Calculated properties

crystal & symmetry & theory & c$_{44}$ [GPa] & Poisson's ratio (Hill) & longitudinal wave velocity of the polycrystalline aggregate [km/s] & transverse sound velocity v$_t$ of the polycrystalline aggregate [km/s] & Θ$_D$ (elastic) [K] \\
\hline
Ce1 Cl6 Cs1 K2 & R3, rhombohedral & MACE-MPA-0 (machine-learned potential) & 3.33 & 0.370 & 2.478 & 1.125 & 111.6 \\
Ca1 Sr2 Zn3 & P4/mmm, tetragonal & SevenNet-0 (machine-learned potential) & 13.09 & 0.278 & 3.287 & 1.823 & 198.0 \\
InAl3As3Bi & P3m1 & BEEF-vdW & 23.01 & 0.271 & 4.302 & 2.412 & 264.4 \\
Au2 Y3 Zn1 & P4/mmm, tetragonal & PET-MAD-S 1.6 (machine-learned potential) & 32.92 & 0.320 & 3.672 & 1.890 & 221.4 \\